We ran r2SCAN on the (011) surface of Sr4Ti4O11 in Amm2 (ending in half a plane of O over Sr2Ti2O2) and found that its electron work function is 3.32 eV.
When a (100) slab of Tm-Ni-Bi compound TmNiBi in #216 (terminated by Ni over TmBi) is calculated with r2SCAN, the electron work function is 3.39 eV.
We ran HSE06 on fluorine on the oxygen site (F_O) in zincospiroffite (Zn2Te3O8) (site 8f at 0.2 0.39 0.19) and found that its (-/+) CTL above the VBM is 3.27 eV and its (-/+) CTL below the CBM is 1.48 eV.
We ran HSE06 on a vacancy on the silver sublattice (V_Ag) in silver magnesium gallium telluride (AgMg2GaTe4) in #121 (remark: further charges may be stable) and found that its acceptor ionization energy (-/0) is 0.08 eV and its (-/0) CTL below the CBM is 2.10 eV.
When a (001) slab of iron ruthenium oxide (FeRuO4) in #14 (terminated by O over O and FeRu) is calculated with r2SCAN, the occupied surface-state energy relative to the VBM is 0.11 eV and the isotropic surface stress f (tensile positive) is 1.4 N/m.
When the (001) surface of Cu5Sn2Te7 in C2 (ending in Cu over Te and, on the other side, ending in Te over Cu) is calculated with r2SCAN+rVV10, the averaged surface energy E_surf is 0.57 J/m2 and the directionally averaged mean tensile surface stress f is 0.2 N/m.
When a statistically disordered mixed crystal of Sb1.5Bi0.5Se3 in #62 is calculated with HSE06, the computed electronic band gap is 1.45 eV.
We ran r2SCAN on a (110) slab of cerium nickel boride (Ce2Ni5B4) in #12 (terminated by B over Ni) and found that its isotropic surface stress f (tensile positive) is 1.8 N/m.
We ran r2SCAN on a (001) slab of Ba-Ni-Sn compound BaNiSn3 in #107 (terminated by Ni over 2 Sn) and found that its electron work function is 4.60 eV.
We ran r2SCAN+rVV10 on the (021) AsTeS3 surface in #14 (terminated by S over S and As2S, from the bulk band edges) and found that its electron affinity (EA) is 5.02 eV.
We ran r2SCAN with HSE06 band edges on a vacancy on the boron sublattice (V_B) in β-B2O3 in #36 and found that its unpaired-spin count for q = +2 is 1, its unpaired-spin count for q = +1 is 0.00, its unpaired-spin count for q = 0 is 1, its unpaired-spin count for q = -1 is 2, its unpaired-spin count for q = -2 is 1 and its unpaired-spin count for q = -3 is 0.00.
We ran HSE06 on indium on the cadmium site (In_Cd) in cadmium aluminum molybdenum oxide (Cd4Al6MoO16) in #217 and found that its (0/+) CTL above the VBM is 4.05 eV, its donor ionization energy (0/+) is 0.69 eV, its acceptor ionization energy (-/0) is 4.44 eV and its (-/0) CTL below the CBM is 0.31 eV.
When a neutral vacancy on the nitrogen sublattice (V_N) in Ti2CN in #123 (N-rich) is calculated with r2SCAN, the defect formation energy is 3.05 eV.
We ran HSE06 on the (100) Sr2FeSbO6 surface in #87 (terminated by 2 O over Sr2FeSbO2, from the bulk band edges) and found that its electron affinity (EA) is 3.70 eV.
When a vacancy on the antimony sublattice (V_Sb) in Ba2LaSbO6 in #148 is calculated with r2SCAN with HSE06 band edges (remark: further charges may be stable), the (3-/-) CTL above the VBM is 2.38 eV, the (3-/-) CTL below the CBM is 3.47 eV, the (5-/3-) CTL above the VBM is 2.62 eV and the (5-/3-) CTL below the CBM is 3.24 eV.
We ran r2SCAN on a (10-1) slab of lanthanum platinum germanide (LaPt2Ge2) in #14 (terminated by Pt over La (out of LaGe) and Ge and, on the other side, terminated by Ge (out of LaGe) over 2 Pt, Pt, LaGe, Ge, Ge, LaGe, Pt, 2 Pt, Pt, LaGe and Ge) and found that its averaged surface energy E_surf is 1.25 J/m2 and its directionally averaged mean tensile surface stress f is 0.7 N/m.
We ran r2SCAN with HSE06 band edges on interstitial H in La4SiO8 in Pnma and found that its (-/+) CTL above the VBM is 3.30 eV and its (-/+) CTL below the CBM is 2.40 eV.
When a (010) slab of Sc-V-Pt-Sn compound ScVPt2Sn2 in #31 (terminated by VPtSn over Pt, from the bulk band edges) is calculated with HSE06, the VBM depth below vacuum is 4.48 eV.
We ran r2SCAN+rVV10 on the (401) NbOI2 surface in #5 (terminated by I over I, NbO, I and NbO, from the bulk band edges) and found that its VBM depth below vacuum is 5.76 eV.
We ran r2SCAN on the (311) cubic Laves phase HoIr2 surface (terminated by a half-occupied layer of Ir over Ho) and found that its electron work function is 4.05 eV.
We ran r2SCAN on a vacancy on the tungsten sublattice paired with nitrogen on the sulfur site (V_W–N_S) in tungstenite (WS2) in #194 and found that its binding energy (isolated defects minus complex) for (N_S–V_W)[0] formed from N_S[0] + V_W[0] is -0.38 eV, its binding energy (isolated defects minus complex) for (N_S–V_W)[-] formed from N_S[-] + V_W[0] is -0.27 eV and its binding energy (isolated defects minus complex) for (N_S–V_W)[2-] formed from N_S[-] + V_W[-] is -0.62 eV.
We ran r2SCAN on chromium dissolved at low concentration in alpha-Zr (remark: it replaces Zr) and found that its enthalpy of solution from the pure element is 0.78 eV, its dissolution energy at saturation is 0.78 eV, its solute misfit volume is -7.4 Å³ per solute atom and its solute magnetic moment is 3.8 μ_B.
When lithium on the zinc site (Li_Zn) in zinc selenide (ZnSe) is calculated with HSE06, the defect magnetic moment μ in the q = -1 state is 0 μ_B.
When lanthanum on the barium site (La_Ba) in 1:2 ordered perovskite Ba3MgNb2O9 (site 1a at 0 0 0) is calculated with DD-RSH-CAM (remark: further charges may be stable), the (0/+) CTL above the VBM is 4.84 eV and the donor ionization energy (0/+) is 0.54 eV.
We ran r2SCAN on the (010) surface of Nb4Mo3Ru in Pmmm (ending in Nb2MoRu over Nb2Mo2) and found that its electron work function is 4.36 eV.
When niobium on the hafnium site paired with nitrogen on the oxygen site (Nb_Hf–N_O) in m-HfO2 is calculated with PBE0, the binding energy (isolated defects minus complex) for (N_O–Nb_Hf)[5+] formed from N_O[4+] + Nb_Hf[+] is -0.80 eV, the binding energy (isolated defects minus complex) for (N_O–Nb_Hf)[3+] formed from N_O[2+] + Nb_Hf[+] is -0.40 eV, the binding energy (isolated defects minus complex) for (N_O–Nb_Hf)[0] formed from N_O[-] + Nb_Hf[+] is 0.71 eV, the binding energy (isolated defects minus complex) for (N_O–Nb_Hf)[-] formed from N_O[-] + Nb_Hf[0] is 0.14 eV and the binding energy (isolated defects minus complex) for (N_O–Nb_Hf)[2-] formed from N_O[-] + Nb_Hf[-] is -0.24 eV.
We ran r2SCAN on a (001) slab of Y-Sc-Rh compound Y4ScRh5 in #123 (terminated by a half-occupied layer of Rh over Y, Rh, Y, Rh and Sc) and found that its γ_surf is 1.74 J/m2.
We ran r2SCAN on a (100) slab of nickel germanide (Ni3Ge2) in #51 (terminated by 2 Ni over NiGe2) and found that its electron work function is 4.48 eV.
We ran r2SCAN with HSE06 band edges on fluorine on the selenium site (F_Se) in defect chalcopyrite ZnGa2Se4 (remark: further charges may be stable) and found that its (-/+) CTL above the VBM is 1.71 eV and its (-/+) CTL below the CBM is 0.81 eV.
When a vacancy on the magnesium sublattice (V_Mg) in magnesium niobium oxide (Mg4Nb2O9) in #165 (site 4d at 1/3 2/3 0.02) is calculated with r2SCAN with HSE06 band edges, the unpaired-spin count for q = +4 is 0.00, the unpaired-spin count for q = +2 is 0.00, the unpaired-spin count for q = +1 is 1, the unpaired-spin count for q = 0 is 0.00, the unpaired-spin count for q = -1 is 1 and the unpaired-spin count for q = -2 is 0.00.
We ran r2SCAN on a (100) slab of Rh-Au-In compound RhAuIn4 in #123 (terminated by a half-occupied layer of AuIn2 over RhIn2) and found that its γ_surf is 0.93 J/m2.
In experiments on TaS2 (phase not stated), the cohesive energy is 5.87 eV per atom. When 1T-TaS2 in #164 is calculated with r2SCAN+rVV10, the D(EF) with spin-orbit interaction is 0.51 per eV per atom and the cohesion energy calculated with SO coupling is 5.85 eV atom⁻¹.